Simulation summary

monoclinic Hf5Te (C2/m, No. 12) by rev-vdW-DF2 (remark: doubtful: it includes the strain energy of another functional's geometry) -> formation energy -0.11 eV atom⁻¹
monoclinic TiGeN2O (Cc, No. 9) by LDA -> formation energy -1.47 eV atom⁻¹
YRuSi (P4/nmm) by r2SCAN -> formation energy -0.90 eV atom⁻¹
orthorhombic ScGeNO2 (Imma, No. 74) by PBEsol -> formation energy -1.80 eV atom⁻¹
rhombohedral NaSr2InI6 (R3, No. 146) by MACE-MPA-0 (machine-learned potential) -> formation energy -1.51 eV atom⁻¹
trigonal MgH2CdO2Cl2 (P3m1, No. 156) by r2SCAN -> formation energy -1.62 eV atom⁻¹
CaAuAl (P4/nmm) by LDA -> formation energy -0.73 eV atom⁻¹
trigonal Hf6CO2 (P-31m, No. 162) by LAK (remark: doubtful: it includes the strain energy of another functional's geometry) -> formation energy -1.45 eV atom⁻¹
trigonal CuAg (P-3m1, No. 164) by HSE06 (remark: doubtful: it includes the strain energy of another functional's geometry) -> formation energy 0.11 eV atom⁻¹
trigonal Hf2Nb2VN5 (P3m1, No. 156) by rSCAN (remark: doubtful: it includes the strain energy of another functional's geometry) -> formation energy -1.42 eV atom⁻¹
rhombohedral CaReF6 (R-3, No. 148) by r2SCAN+rVV10 (remark: doubtful: it includes the strain energy of another functional's geometry) -> formation energy -3.03 eV atom⁻¹
orthorhombic titanium(IV) phosphide (Ti3P4) (Pnma, No. 62) by PBEsol -> formation energy -0.93 eV atom⁻¹
cubic ZrRhAs (F-43m, No. 216) by PBEsol -> formation energy -1.04 eV atom⁻¹
Ta10NbV (C2/m) by HSE06 -> formation energy 0.02 eV atom⁻¹
tetragonal BaTiN2 (I-42d, No. 122) by SOGGA -> formation energy -1.33 eV atom⁻¹
monoclinic YAuSe2 (C2/m, No. 12) by PET-OMAD-S (machine-learned potential) -> formation energy -1.06 eV atom⁻¹
trigonal Ni2Al2Ge (P-3m1, No. 164) by BEEF-vdW -> formation energy -0.43 eV atom⁻¹
trigonal Cu2ZrP2 (P-3m1, No. 164) by LDA -> formation energy -0.75 eV atom⁻¹
trigonal TaTi3C2 (P-3m1, No. 164) by GAM -> formation energy -0.23 eV atom⁻¹
orthorhombic Nb4Co (Fmmm, No. 69) by HSE06 -> formation energy 0.15 eV atom⁻¹
monoclinic KHBrI (Pm, No. 6) by PBEsol -> formation energy -0.99 eV atom⁻¹
tetragonal TiHfCu2Ge4 (P4mm, No. 99) by r2SCAN -> formation energy -0.38 eV atom⁻¹
cubic HfAu3S4 (P-43m, No. 215) by PET-OMat-S (machine-learned potential) -> formation energy -0.46 eV atom⁻¹
monoclinic In2Ga4AlAsSb6 (Cm, No. 8) by r2SCAN -> formation energy -0.25 eV atom⁻¹